Computed values

Crystal & Case & Functional & Remark & Change in adsorbate binding energy from the clean surface (positive = weakened, negative = strengthened) [eV] \\
\hline
Rh(C2H4)2(O2C5H7) adsorbed on H-precovered Rh(111) at 10.2 H nm⁻² & 1.57 nm² cell, acac: acetylacetonate & r²SCAN+rVV10//rev-vdW-DF2 & the same calculation in rev-vdW-DF2 missed its lab check on clean surfaces; it may split as it lands; the slab's lower magnetic state isn't used & 0.37 \\